Crystal; System; Functional; Remark; Energy cost of releasing the etch product from the surface into the gas phase [eV]
GaF3(01-12) with one added GaF3 unit; reaction Ga(C2H5)2* + F* → GaF(C2H5)2(g) at the added Ga atom (originally bonded to 6 F), 2.01 nm² cell; HSE06-D3(BJ)//r2SCAN+rVV10; not checked against measurements; 2.61